Computed values

A Zn atom (bonded to 5 O; to 4 O without the defect; 2.77 Å from the defect) at interstitial H (charge -1; as a hydroxyl; nearest metals In at 2.5 Å, In at 2.5 Å, In at 2.7 Å, Zn at 2.8 Å and Zn at 2.8 Å) in amorphous InGaZnO4 generated with a cooling rate of 3 K/ps was studied in LAK on r2SCAN geometries (remark: such values missed their lab check; a learned potential made the glass; it may ionize in a larger cell; metals trap two of the electrons, and in HSE06 such forms are almost never as stable as charge +1; includes a lasting rearrangement of the glass), where its ⁶⁷Zn quadrupole coupling C_Q (eQV_zz/h) equals -18.4 MHz.